When Ti at the Sn position (Ti(Sn)) in rutile stannic oxide (space group P4₂/mnm, no. 136) (charge +1, spin 1/2, about C2v symmetry, nucleus: Sn with 6 O at 2.06 to 2.09 Å, 4.2 Å from the atom with the most spin, mean of 4 alike) is calculated with DFT-HSE06 (remark: the isotropic part lacks core polarization), the isotropic ¹¹⁹Sn hyperfine coupling constant A_iso is 7.92 MHz and the A_dip(¹¹⁹Sn) (A∥ = A_iso + 2A_dip) is -0.36 MHz.